Within scalar-relativistic LDA, an isolated system of one neutral nitrogen atom and one neutral cesium atom (CM-frame energies, classical scattering off the repulsive wall of the lowest electronic state found) (remark: not checked against measurements) is found to have a transport cross-section σ<sub>tr</sub> at E = 100 eV of 3.09 Å², a transport cross-section σ<sub>tr</sub> at E = 300 eV of 1.82 Å², a transport cross-section σ<sub>tr</sub> at E = 1000 eV of 0.869 Å² and a transport cross-section σ<sub>tr</sub> at E = 3000 eV of 0.389 Å².
An In atom (neighbours O at 2.12, 2.14, 2.15, 2.16 and 2.25 Å; nearest metal In at 3.21 Å; 4.45 Å from the defect) at an O vacancy (charge +1; the missing O was bonded to 2 In and 1 Ga; nearest metals In at 1.8 Å, In at 2.1 Å, Ga at 2.6 Å, Ga at 3.2 Å and Ga at 3.4 Å) in a-In-Ga-O (cation ratio In:Ga = 2:1) was studied in HSE06 on r²SCAN geometries (remark: a learned potential made the glass; this form is never the stable one in HSE06), where its s-projected atomic spin population (PAW sphere) equals 0.003 electrons, its p-electron spin moment of the atom within its PAW sphere equals -0.001 electrons and its d component of the site-projected spin magnetisation (PAW sphere) equals 0.001 electrons.
a free-standing (001) film of 6 cation layers cut from polar orthorhombic (Pca21) HfO2 (polar axis c, 1×2 cell, with 2 × (OH⁻ added on the positive face and H⁺ added on the negative face), doped with 1 La for Hf and 1 interstitial H per 52 Å² cell, dopants in the outermost cation layer at the polarization's negative face) was studied in LDA on r²SCAN+rVV10 geometries (remark: not checked against measurements), where its dopant solution energy (H<sub>2</sub>O and hexagonal La<sub>2</sub>O<sub>3</sub> consumed, monoclinic HfO<sub>2</sub> formed) equals -2.518 eV per La.
An O atom (neighbours Ga at 1.85 Å (which has 4 O), In at 2.07 Å (5 O), Zn at 2.07 Å (5 O)) in low-density a-InGaZnO<sub>4</sub> (ρ = 5.24 g/cm³) (pristine structure from quench run 2) was studied in LAK ΔSCF on r²SCAN geometries (remark: not checked against measurements; a learned potential made the glass), where its O 1s core-level shift (CLS) from the mean O binding energy in the pristine film equals -0.30 eV.
gaseous Mo(SiH3)F5 (name: pentafluoro(silyl)molybdenum) was studied in binary-encounter-Bethe (BEB) theory on Hartree-Fock orbitals with an ωB97M-V threshold (remark: not checked against measurements; Hartree-Fock's electronic state may differ from DFT's), where its Maxwellian electron-impact ionization rate coefficient at T<sub>e</sub> = 2 eV equals 7e-17 m³/s, its Maxwellian electron-impact ionization rate coefficient at T<sub>e</sub> = 3 eV equals 7.7e-16 m³/s, its Maxwellian electron-impact ionization rate coefficient at T<sub>e</sub> = 5 eV equals 7.1e-15 m³/s and its Maxwellian electron-impact ionization rate coefficient at T<sub>e</sub> = 10 eV equals 5.2e-14 m³/s.
a free-standing (010) slab of polar orthorhombic (Pca21) HfO<sub>2</sub> with 6 cation layers (polar axis along c, 1 HCl adsorbed on each surface per 26 Å² cell) was studied in r²SCAN+rVV10 (remark: not checked against measurements), where its average cation Bader charge in cation layer 1 from the surface (averaged over both surfaces) equals 2.60 e, its average cation Bader charge in cation layer 2 from the surface (averaged over both surfaces) equals 2.65 e and its average cation Bader charge in cation layer 3 from the surface (averaged over both surfaces) equals 2.66 e.
interstitial H at the L1_2 Al<sub>3</sub>Sc Σ5 (210)[001] symmetric tilt grain boundary (solute coverage 0.89 atoms/nm²) was studied in PBEsol + Landauer transport (remark: the same calculation in r2SCAN missed its lab check on pure metals' clean boundaries; may not be converged), where its increase in resistance-area product over the clean boundary equals 0.11 fΩ m², its area-specific resistance equals 1.58 fΩ m², its ⟨R⟩, average electron reflection probability equals 47.8 % and its Landauer G/A equals 0.3019 ×10¹⁵ S/m².
α-Ta2C [P-3m1] (r2SCAN structure) was studied in LAK + Boltzmann transport with a constant mean free path (remark: not checked against measurements), where its three-axis-averaged transverse orbital Δρ/ρ(0) at Bℓ = 100 T nm (ℓ the mean free path) equals 1.6 %, its three-axis-averaged transverse orbital Δρ/ρ(0) at Bℓ = 1000 T nm (ℓ the mean free path) equals 69 %, its ordinary (orbital) longitudinal magnetoresistance averaged over three axes at a field–mean-free-path product of 100 T nm equals 1.1 % and its ordinary (orbital) longitudinal magnetoresistance averaged over three axes at a field–mean-free-path product of 1000 T nm equals 38 %.
Within DFT-PBEsol, the symmetric Σ17 (410) [001] tilt boundary in body-centered cubic molybdenum (remark: the same calculation in r2SCAN missed its lab check) is found to have a grain boundary energy per unit area of 2.077 J m-2.
Within r²SCAN-D4/SMD//B3LYP-D4, the aqueous cleavage of the Si-O bond of Si(OSi(OH)3)2F-OSi(OH)3 (a cluster model of SiO2) by acid hydrolysis with H3O⁺ (with 3 extra explicit water molecules and 1 M etchant, via an associative route) (remark: this method missed its lab check; probably too high, as the hydronium must stay beside the bond) is found to have a Gibbs free energy of activation ΔG‡ at 25 °C for the greatest climb from the reactants or any previously reached minimum of 85.7 kJ mol⁻¹ and a decadic logarithm of the Eyring–Polanyi rate per bond in s⁻¹ at 25 °C with etchant at 1 mol dm⁻³ of -2.2.
Within DFT-r2SCAN, an In atom (bonded to 6 O; 3.04 Å from the defect) at interstitial H (charge +1; as a hydroxyl; nearest metals In at 2.7 Å, In at 2.7 Å, In at 2.8 Å, In at 3.0 Å and In at 3.1 Å) in amorphous indium gallium zinc oxide with an atomic ratio of In:Ga:Zn = 4:1:1 (remark: such values missed their lab check, which had only other elements; a learned potential made the glass; the structure isn't a minimum in HSE06; includes a lasting rearrangement of the glass) is found to have a ¹¹⁵In C_Q of 267 MHz and an electric-field-gradient (EFG) asymmetry η of 0.25.
Within ωB97M-V/C-PCM//B3LYP-D4, the aqueous cleavage of the Sn-O bond of Sn(OH)3-OGa(OH)2(H2O) (a cluster model of an oxide of In, Ga, Zn or Sn, such as IGZO or ITO) by OH⁻ (reactants plus 3 explicit H2O, etchant conc. 1 M, hydrolysis route) (remark: this method missed its lab check; the change with temperature is unreliable; the metal has fewer neighbors than in many solids, so may react far more easily than its film; the metal may hold too few waters; ωB97M-V's barriers on metals are below measured ones; forms with a further bridge, which can be much lower, were left out) is found to have a decadic logarithm of the Eyring–Polanyi rate per bond in s⁻¹ at 80 °C with etchant at 1 mol dm⁻³ of 5.8.
the gas-phase reaction cyclo[CH(CH2CH3)CH2CH2CH2CH2CH2] → cyclo[CH2CH2CH2CH2CH2CH] + C2H5 was studied in r²SCAN+rVV10//PBE0-D3(BJ), where its Δ<sub>r</sub>H(298 K) equals 323.7 kJ mol⁻¹.
Within LC-ωPBE-D3(BJ)/SMD//B3LYP-D4, the aqueous cleavage of the Si-O bond of SiF2-O in the ring SiF2O(SiH2O)2 (a cluster model of strained SiO2) by water (helped by H3PO4) (with 3 extra explicit water molecules and 1 M etchant, via an associative route) (remark: this method missed its lab check; the change with temperature is unreliable) is found to have a decadic logarithm of the Eyring–Polanyi rate per bond in s⁻¹ at 80 °C with etchant at 1 mol dm⁻³ of 3.6 and a decadic logarithm of the Eyring–Polanyi rate per bond in s⁻¹ at 160 °C with etchant at 1 mol dm⁻³ of 3.4.
Ni<sub>i</sub> diffusion in Ta [Im-3m] was studied in PBEsol on r²SCAN geometries (remark: not checked against measurements), where its transition-state solution energy of Ni, highest saddle, vs. elemental bulk Ni equals 2.76 eV.
HfCl4 adsorbed on a full inhibitor layer of butanethiol (bound by BuSH + OH* → C4H9S* + H2O; 3.0 per nm²) on hydroxylated m-ZrO<sub>2</sub>(-111) with 4.5 bridging OH/nm² (supercell area 1.33 nm², p<sub>gas</sub> = 10 Pa) was studied in transition-state theory on rev-vdW-DF2//r²SCAN+rVV10 (remark: not checked against measurements; with estimated vibrations), where its log10 of the equilibrium fractional coverage by the intact molecule at 250 °C, ignoring reactions equals 0.0.